Task: estimate the HSE result for a La–H defect pair ($\mathrm{La_{Zr}}$–$\mathrm{H_{i}}$) in zircon-type ZrSiO$_4$ (charge -1, spin 1/2, about C1 symmetry, nucleus: Si with 4 O at 1.59 to 1.68 Å, 3.94 Å from the atom with the most spin) (remark: this charge is never the stable one; the isotropic part lacks core polarization).
Answer: isotropic hyperfine interaction with the ²⁹Si nucleus -6.04 MHz and anisotropic ²⁹Si hyperfine constant b (A∥ = a + 2b) -0.48 MHz

Task: estimate the r²SCAN on HSE06 geometries result for Cl on C's site next to Sc on Si's site in 4H-SiC (space group P63mc) (4H polytype, charge +1, spin 1/2, on the quasi-cubic site of C and the quasi-cubic site of Si, about Cs symmetry, nucleus: Si with 4 C at 1.87 to 1.90 Å, 3.15 Å from the atom with the most spin, mean of 2 alike) (remark: the isotropic part lacks core polarization).
Answer: isotropic hyperfine interaction with the ²⁹Si nucleus -29.3 MHz and anisotropic ²⁹Si hyperfine constant b (A∥ = a + 2b) -1.65 MHz

Q: What does r²SCAN on HSE06 geometries give for interstitial Be in diamond cubic Si (space group Fd-3m) (charge +1, spin 1/2, about D3d symmetry, nucleus: Si with 4 Si at 2.35 to 2.36 Å, 3.56 Å from the atom with the most spin, mean of 2 alike) (remark: the isotropic part lacks core polarization)?
A: The isotropic hyperfine interaction with the ²⁹Si nucleus is -49.8 MHz and the anisotropic ²⁹Si hyperfine constant b (A∥ = a + 2b) is 0.35 MHz.

Task: estimate the HSE result for N on O's site next to S on O's site in alpha-quartz SiO2 (space group P3221) (charge 0, spin 1/2, about C1 symmetry, nucleus: Si with 2 O at 1.61 to 1.62 Å, 1 N at 1.68 Å and 1 S at 2.09 Å, 1.68 Å from the atom with the most spin) (remark: the isotropic part lacks core polarization).
Answer: isotropic hyperfine interaction with the ²⁹Si nucleus 36.1 MHz and anisotropic ²⁹Si hyperfine constant b (A∥ = a + 2b) -0.96 MHz

Q: What does PBEsol on HSE06 geometries give for an Al–Ti defect pair ($\mathrm{Al_{Si}}$–$\mathrm{Ti_{Si}}$) in beta-Si$_3$N$_4$ (charge 0, spin 1/2, about C1 symmetry, nucleus: Si with 4 N at 1.73 to 1.74 Å, 3.34 Å from the atom with the most spin) (remark: the isotropic part lacks core polarization)?
A: The isotropic hyperfine interaction with the ²⁹Si nucleus is 4.45 MHz and the anisotropic ²⁹Si hyperfine constant b (A∥ = a + 2b) is -0.35 MHz.

Q: What does DD-PBE0 on HSE06 geometries give for substitutional Co on the Si site in sinoite (Si$_2$N$_2$O) (charge -1, spin 2, about C1 symmetry, nucleus: Si with 1 O at 1.59 Å and 3 N at 1.73 to 1.74 Å, 3.16 Å from the atom with the most spin) (remark: the isotropic part lacks core polarization)?
A: The isotropic hyperfine interaction with the ²⁹Si nucleus is -5.20 MHz and the anisotropic ²⁹Si hyperfine constant b (A∥ = a + 2b) is -0.89 MHz.

Q: What does PBEsol on HSE06 geometries give for substitutional Co on the Si site in zinc-blende SiGe (an ordered alloy, charge -2, spin 3/2, about Td symmetry, nucleus: Si with 4 Ge at 2.39 to 2.41 Å, 3.92 Å from the atom with the most spin, mean of 12 alike) (remark: rough, as it's sensitive to the k-mesh; the isotropic part lacks core polarization)?
A: The isotropic hyperfine interaction with the ²⁹Si nucleus is -5.15 MHz and the anisotropic ²⁹Si hyperfine constant b (A∥ = a + 2b) is -0.79 MHz.